According to r²SCAN+rVV10 with HSE06 band edges, tetragonal BaTiO<sub>3</sub> (100)/orthorhombic KNbO<sub>3</sub> (100) has a valence band lineup (film measured from the substrate) of 0.644 eV and a conduction band lineup (film measured from the substrate) of 0.638 eV. At the r²SCAN+rVV10 level, the cubic Fe (100)/tetragonal Ba<sub>2</sub>SnO<sub>4</sub> (001) interface shows a shortest interatomic distance across the interface of 2.05 angstrom and a dipole potential step across the interface of 2.94 eV.